At the RPBE//rev-vdW-DF2 level, the reaction MoH2Cp2* + H* → MoHCp2* + H2* on Mo(110) precovered with 4.6 H per nm² (1.75 nm² cell) (remark: only an estimate, as no saddle converged) shows a transition-state energy relative to the separately adsorbed reactants of 2.32 eV.

According to r2SCAN+rVV10//rev-vdW-DF2, the reaction TiCpCl3* + H* → TiCl3* + CpH* on Si-terminated C54-TiSi2(111) (remark: the same calculation in rev-vdW-DF2 missed its lab check; the path may rise further; only an estimate, as no saddle converged) has a transition-state energy relative to the separately adsorbed reactants of 2.19 eV.

According to rev-vdW-DF2, the reaction hfac* + N2H4* → Hhfac* + NH2NH* on Cu(111) (Hhfac: hexafluoroacetylacetone (enol), hfac: hexafluoroacetylacetonate) (remark: this method missed its lab check; a lower minimum lies just before the saddle) has a transition-state energy relative to the separately adsorbed reactants of 0.37 eV.

According to rev-vdW-DF2, hydrogen abstraction from H2O2* by hfac* yielding OOH* and Hhfac* on the (111) face of iridium (Hhfac: hexafluoroacetylacetone (enol), hfac: hexafluoroacetylacetonate) (remark: this method missed its lab check; a lower minimum lies just before the saddle; the top lies below the separated reactants or products) has a transition-state energy relative to the separately adsorbed reactants of -0.09 eV.

At the RPBE//rev-vdW-DF2 level, the reaction Ru(Cp)* + H* → Ru* + CpH* on Ru(10-11) (remark: the path may rise further; only an estimate, as no saddle converged) shows a transition-state energy relative to the separately adsorbed reactants of 2.79 eV.

According to rev-vdW-DF2, the reaction Ti(N(CH3)2)* + H* → Ti* + HN(CH3)2* on Al-terminated Al3Ti(110) (remark: this method missed its lab check; the program warned about an electronic state; a lower minimum lies just before the saddle) has a transition-state energy relative to the separately adsorbed reactants of 1.44 eV.

At the RPBE//rev-vdW-DF2 level, the reaction MoBr4* + Si* → MoBr3* + SiBr* on Mo/Si-terminated tetragonal MoSi2(110) shows a transition-state energy relative to the separately adsorbed reactants of 1.02 eV.

According to r2SCAN+rVV10//rev-vdW-DF2, WOCl4* + Zn* -> WOCl3* + ZnCl* on W (110) (remark: the same calculation in rev-vdW-DF2 missed its lab check; only an estimate, as no saddle converged) has a transition-state energy relative to the separately adsorbed reactants of 0.09 eV.